Computed values

compound  symmetry  system  method  remark  result
an extra Ni atom in amorphous TiO2  -  Fermi level at mid-gap  DD-PBE0 on r2SCAN geometries  not checked against measurements; a learned potential made the glass  most stable charge state 2 e
otherwise H-covered Si(001)-2×1  -  band of the scissor of GeH2 bonded to two Ge (one mode per cell) at the reacting site after the step Ge2H6(g) → Ge2H5* + H* (at the two atoms of one dimer (bare Ge and bare Ge)), 2.4 nm² cell  DFT-PBEsol  not checked against measurements; the product may have lower forms; rough, from few k-points  infrared intensity (per cell, summed over both in-plane directions) 23 km/mol
otherwise clean Ge(111)2×2 with adatoms  -  reaction F* + H* → HF(g) (recombinative desorption) at an adatom and the nearest rest atom (Ge-F and Ge-H), 1.66 nm² surface cell  r2SCAN+rVV10  -  zero-point correction to the activation barrier -0.09 eV; zero-point correction to the reaction energy (to the separated products) -0.01 eV
P-for-Ti substitution at the (101) twin interface in TiSi₂ with the C54 structure  -  most stable site, 1 solute per 0.80 nm² of boundary area, axes chosen so a is shortest and c longest  DFT-r2SCAN  -  shortest P-Si distance from the solute 2.22 Å; shortest P-Ti distance from the solute 2.69 Å; Bader charge of the P solute -1.37 e; Voronoi volume of the P solute 15.0 Å³
HfO₂  Pca2₁, no. 29  Si at the Hf position neighboring a H interstitial, charge 0, spin 1/2, about C1 symmetry, nucleus: H with 1 O at 1.00 Å and 1 Hf at 2.57 Å, part of the defect, 1.88 Å from the atom with the most spin  DD-PBE0 on HSE06 geometries  this charge is never the stable one; the electron may be partly the host's own  isotropic ¹H hyperfine coupling a -2.35 MHz; axial ¹H hyperfine coupling b (A∥ = a + 2b) 35.7 MHz; net spin on the atom (in its Voronoi cell) 0.220 electrons
free-standing β-Ga₂O₃ (100) slab (C2/m phase) with 6 cation layers  -  In-doped, 1 In for Ga per 35 Å² cell, dopants in the topmost cation plane, bare, 2 × 1 lateral supercell, indexing cell 12.2 × 3.0 × 5.8 Å  r2SCAN+rVV10  this method missed its lab check  segregation energy from the film's middle (negative if favorable) -0.415 eV per In
TaN/o-Hf₀.₅Zr₀.₅O₂/TaN stack in short circuit ((001)-oriented Pca2_1 film, Ta-terminated (111) electrodes)  -  8 cation planes thick, ordered alloy, rock-salt TaN strained to fit the film, abrupt single-domain model, polarization counted from cubic fluorite, with 1/2 O removed and 1/2 F added for each outermost cation at its top interface, polarized toward the top interface  TASK on r2SCAN+rVV10 geometries  not checked against measurements; an electrode reconstructed  out-of-plane electric field in the film (negative if it opposes the polarization) 4.7 MV/cm
iodine adatom on Si-terminated MoSi₂(112) (tetragonal) bearing 6.5 preadsorbed iodine atoms per square nanometre  -  surface cell area 1.24 nm²  rev-vdW-DF2  this method missed its lab check on clean surfaces; the surface itself rearranges; the layer rearranges into a higher form than its reference, and a lower one may exist; the layer has a lower arrangement that the search missed  adsorption energy (negative if bound) -1.85 eV; change in adsorption energy from the clean surface (positive if weaker) 0.86 eV
hydroxylated (101) face of α-cristobalite SiO₂ with 4.9 OH nm⁻² present as single silanols  -  band of the Si-O stretch of OH bonded to Hf and Si (one mode per cell) at the reacting site before the step O-HfCl3* + H2S → O-HfCl2(SH)* + HCl (earlier: HfCl4 binds at O-H and loses Cl as HCl), cell area 1.6 nm²  r2SCAN+rVV10  not checked against measurements; less sure, as it couples to atoms that were held  infrared intensity (per cell, field normal to the surface) 49 km/mol
freestanding ZnO thin film with (0001) orientation and 6 cation layers derived from the wurtzite structure (P63mc)  -  2×2 in-plane supercell, A = 36 Å², 4 OH⁻ added to the positive termination and an equal number of H⁺ to the negative one  r2SCAN+rVV10  not checked against measurements; without spin, though a triplet is lower in r2SCAN+rVV10  mean bond length of O bound to 4 cations (at the polarization's positive face) 2.04 Å; mean Bader charge of O bound to 4 cations (at the polarization's positive face) -1.13 e; mean bond length of OH bound to 3 cations (at the polarization's positive face) 2.15 Å; mean Bader charge of OH bound to 3 cations (at the polarization's positive face) -0.65 e
gaseous GaI3  -  name: gallium triiodide  binary-encounter-Bethe (BEB) theory on G0W0 levels//ωB97X-D3(BJ)  not checked against measurements  total electron-impact ionization cross section at 10 eV 0.0326 Å²; total electron-impact ionization cross section at 12 eV 2.02 Å²; total electron-impact ionization cross section at 15 eV 5.84 Å²; total electron-impact ionization cross section at 20 eV 10.7 Å²; total electron-impact ionization cross section at 30 eV 16.1 Å²; total electron-impact ionization cross section at 50 eV 19.0 Å²
an antiparallel bilayer of Bi2Se3 midway between AbCaB CbAcB and AbCaB AcBaC stacking  -  sites lettered from the bottom, anions in capitals  DFT (LDA)  not checked against measurements  energy relative to AbCaB CbAcB stacking 34.75 meV per unit cell; interlayer spacing between the facing atomic planes 2.709 Å
Ti3SiC2  P63/mmc  interstitial V  optB86b-vdW on r2SCAN geometries  -  magnetic moment of V 0 μB
hexagonal GaN  -  F at the N position neighboring Zn at the Ga position, charge 0, spin 1/2, about C1 symmetry, nucleus: F with 2 Ga at 1.98 to 1.99 Å and 1 Zn at 2.20 Å, part of the defect, 2.64 Å from the atom with the most spin  DFT-HSE06  this charge is never the stable one; in a test radical the isotropic part was over 25% off the all-electron value  isotropic ¹⁹F hyperfine coupling a 1340 MHz; axial ¹⁹F hyperfine coupling b (A∥ = a + 2b) 89.5 MHz
substitutional N on an O site near the amorphous Al₂O₃/amorphous InGaZnO₄ interface  -  2.7 Å into the a-Al₂O₃ from interface 1  TASK  one site in one model; a metastable level in HSE06; includes a wider rearrangement of the stack; the same calculation in HSE06 missed its lab check  transition level above valence band of amorphous InGaZnO4 (+3/+2) 1.01 eV; transition level above valence band of amorphous InGaZnO4 (+2/+1) 1.33 eV; transition level above valence band of amorphous InGaZnO4 (+1/0) 0.42 eV; transition level above valence band of amorphous InGaZnO4 (0/-1) 0.39 eV
Cu  Fm3̄m, no. 225  atomic P adsorbate on the (111)-oriented surface, P* on the hcp site in the middle of the terrace (CN = 3 to terrace Cu), one adsorbate per 7.6 Å step length, non-reconstructed (332) vicinal slab, 11.7 Å terraces, close-packed B-step with a triangular microfacet  r2SCAN+rVV10 on rescaled PBEsol geometries  not checked against measurements  energy relative to its best terrace site 0.03 eV
a-In-Ga-O (cation ratio In:Ga = 2:1)  -  In atom (bonded to 5 O; 3.86 Å from the defect) at an O vacancy (charge 0; the missing O was bonded to 4 In; nearest metals In at 1.8 Å, In at 2.1 Å, In at 2.3 Å, In at 2.7 Å and Ga at 3.7 Å)  HSE06 on r2SCAN geometries  such values missed their lab check, which had only other elements; a learned potential made the glass  quadrupole coupling C_Q of ¹¹⁵In 372 MHz
the reaction hfac* + H2O* → Hhfac* + OH* on Ir(100)  -  Hhfac: hexafluoroacetylacetone (enol), hfac: hexafluoroacetylacetonate  optB88-vdW//rev-vdW-DF2  not checked against measurements  reaction energy (each species adsorbed separately) -0.30 eV
Dy₂O₃  Ia3̄, no. 206  Fe interstitial  DD-RSH-CAM  -  distance from the Fe atom to its nearest neighbour, O (charge +4) 1.98 Å; distance from the Fe atom to its nearest neighbour, O (charge +3) 1.84 Å; distance from the Fe atom to its nearest neighbour, O (charge +2) 2.07 Å; distance from the Fe atom to its nearest neighbour, O (charge +1) 2.26 Å; distance from the Fe atom to its nearest neighbour, O (charge 0) 2.26 Å; distance from the Fe atom to its nearest neighbour, O (charge -1) 2.04 Å
a-In-Zn-O (cation ratio In:Zn = 1:2)  -  O atom (neighbours Zn at 1.97 Å (which has 4 O), In at 2.06 Å (4 O), Zn at 2.13 Å (4 O), In at 2.28 Å (6 O)), quenched, defect-free, sample ID 5, 1 eV broadening applied, energy calibrant: measured ZnO peak  r2SCAN with a full core hole  such values missed their lab check; a learned potential made the glass  onset of the O K-edge absorption (where the cross-section reaches 0.25 Mb) 531.09 eV; centroid of the O K-edge absorption (over 528 to 548 eV) 538.09 eV; peak energy of the O K-edge absorption (1st of 3 peaks) 533.7 eV; peak energy of the O K-edge absorption (2nd of 3 peaks) 536.4 eV; peak energy of the O K-edge absorption (3rd of 3 peaks) 540.9 eV
cyclo[CCCH₂CHCHCHCHCH]* on Rh(100)  -  -  optB88-vdW//rev-vdW-DF2  the same calculation in rev-vdW-DF2 missed its lab check  formation energy (against CH4(g) and H2(g)) 7.03 eV
CH₃C adlayer on Al-terminated NiAl(100)  -  surface cell area 1.0 nm²  RPBE//rev-vdW-DF2  not checked against measurements; the surface itself rearranges  mean formation energy per adsorbate (9.0 per nm², against CH4(g) and H2(g)) 3.00 eV
gaseous VEt3(OH)  -  name: triethyl(hydroxo)vanadium  binary-encounter-Bethe (BEB) theory on Hartree-Fock orbitals with an ωB97M-V threshold  not checked against measurements  total electron-impact ionization cross section at 8 eV 0.0558 Å²; total electron-impact ionization cross section at 10 eV 0.227 Å²; total electron-impact ionization cross section at 12 eV 0.823 Å²; total electron-impact ionization cross section at 15 eV 2.49 Å²; total electron-impact ionization cross section at 20 eV 7.20 Å²; total electron-impact ionization cross section at 30 eV 14.3 Å²
acac loss from adsorbed SiI₂OC(CH₃)(CHC(CH₃)(O)), giving acac* + SiI₂*, on Co/Si-terminated CoSi₂(110)  -  acac: acetylacetonate  harmonic transition-state theory on rev-vdW-DF2  this method missed its lab check on barriers  log10 of the forward rate constant in s⁻¹ (200 °C) 7.9; log10 of the forward rate constant in s⁻¹ (300 °C) 8.7; log10 of the forward rate constant in s⁻¹ (400 °C) 9.2